Computed values

According to r²SCAN, RhBa3Se5 (#4) has an average volume per atom of 31.1 Å³/atom.
At the r²SCAN level, Sr2Nb2O5 (Cmcm) shows a theoretical VBM–CBM gap of 0.00 eV.
According to r²SCAN, MnTiAs (#62) has a calculated density of 6.74 g/cm^3, a decomposition energy (negative if stable) of -54 meV per atom, an atomisation energy per atom of 4.35 eV/atom and a DOS(EF) of 0.26 per eV per atom.
At the r2SCAN+rVV10 level, Co2BiYSe5 (#129) shows a calculated density of 6.67 g/cm^3, a decomposition energy (negative if stable) of 216 meV per atom, an atomisation energy per atom of 4.02 eV/atom and a DOS(EF) of 0.32 per eV per atom.
At the r2SCAN+rVV10 level, CrMg5As4 (#164) shows a calculated density of 3.81 g/cm^3, a decomposition energy (negative if stable) of 66 meV per atom, an atomisation energy per atom of 3.15 eV/atom and a DOS(EF) of 0.09 per eV per atom.
According to r2SCAN+rVV10, SnSiF (#13) has an E_f of -1.32 eV/atom.
According to r²SCAN, Tc4HfC5 (#194) has a net spin moment of 0.00 μ_B/atom.
At the r2SCAN+U level, Fe2O3 (diiron trioxide) (#15) shows a calculated density of 4.85 g/cm^3 and a decomposition energy (negative if stable) of 39 meV per atom. Experiment gives Fe2O3 (R-3c) a density of 5.12 g/cm³ (given as specific gravity).
At the r2SCAN+U level, Zr2MnMgO5N (#157) (remark: the magnetic order is undecided) shows a maximum magnetic moment on an individual atom of 3.22 μ_B, a saturation magnetization of 0.13 T and a min(E_non-FM) − EFM of -45.9 meV per magnetic atom.
At the r²SCAN level, Pd2MnMg (#51) shows a maximum magnetic moment on an individual atom of 4.14 μ_B, a saturation magnetization of 0.00 T, an absolute spin polarisation at the Fermi level of 0.00 % and a min(E_non-FM) − EFM of -22.6 meV per magnetic atom.
At the r²SCAN level, Ge2NbO6 (#14) shows a calculated density of 6.16 g/cm^3, a decomposition energy (negative if stable) of 78 meV per atom and an atomisation energy per atom of 5.58 eV/atom.
At the r²SCAN level, a (001)-oriented Cs2IF surface (#129) shows an E_surf of 0.07 J m-2.
At the r2SCAN+rVV10 level, Mn3MoAs3 (#12) shows a calculated density of 7.12 g/cm^3, a decomposition energy (negative if stable) of 25 meV per atom, an atomisation energy per atom of 4.03 eV/atom and a DOS(EF) of 0.41 per eV per atom.
According to r2SCAN+rVV10, GeS3 (#5) has an average volume per atom of 24.4 Å³/atom.
According to HSE06, Cu10W8O29 (C2/m) has a theoretical smallest valence-to-conduction band separation at the same k-point of 1.05 eV and a theoretical SOC-corrected band gap of 0.87 eV.
According to r²SCAN, a (031)-oriented Th4Sr2H13 surface (#47) has an E_vac − EF of 2.53 eV.